| Crystal | Symmetry | Case | Method | Remark | Computed gap between filled and empty levels [eV] |
|---|---|---|---|---|---|
| triclinic CaGe2O5 | - | Rh dopant on a Ge site (Rh_Ge) (site 1 of 3), substitution level 1/8 | mBEEF | - | 0.829 |
| Ga2In2S3Se3 | C2 | neutral In antisite on the Ga site (In_Ga), 30-atom supercell | LDA | - | 0.000 |
| Ag2CdSe4Sn | Pm | - | r2SCAN | - | 0.000 |
| MoReS4 | - | neutral Mo vacancy (site 1 of 2) in a sheet, 36-atom cell | LDA | doubtful: a missing or small moment may come from starting with too little spin, or none | 0.000 |
| In3Al2AsSb4 | C2 | - | N12 | - | 0.157 |
| O7SrV3 | Pmmn | Cl dopant on an O site (Cl_O) (2-fold site), x_Cl = 7.14% | HSE06 | - | 3.096 |
| tetragonal AIS | - | Rh dopant on an Ag site (Rh_Ag), x_Rh = 25% | SCAN+rVV10 | - | 0.000 |
| Al4P2AsSb | Amm2 | neutral P vacancy, 48-atom cell | PBEsol | - | 0.000 |